DFT results

compound	symmetry	functional	remark	ΔH_mix relative to HfZrTi₂Si₄ (Pm) and TaZrTi₂Si₄ (Pm) [meV/atom]
HfTaZr2Ti4Si8	Cm	revTPSS	doubtful: it includes the strain energy of another functional's geometry	-1.167